First-principles data

DFT (PBEsol) gives neutral Ba on the Ca site in BaCaSb (barium calcium antimonide) (#129) (24-atom cell) a density of states within about 0.4 eV of the Fermi level of 1.158 states/eV per atom.
HSE06 hybrid DFT gives ScAuGa intermetallic (#187) a density of states within about 0.4 eV of the Fermi level of 0.338 states/eV per atom.
r2SCAN meta-GGA predicts that Hf substituting for Y in B2 YIn (Pm-3m) (1 in 16) has a density of states within about 0.4 eV of the Fermi level of 0.575 states/eV per atom.
DFT (PBEsol) gives Hf₉In₂Ga₂₅ intermetallic (#139) (far pair) a density of states within about 0.4 eV of the Fermi level of 0.276 states/eV per atom and an interaction energy of the pair (negative for attraction) of 0.017 eV.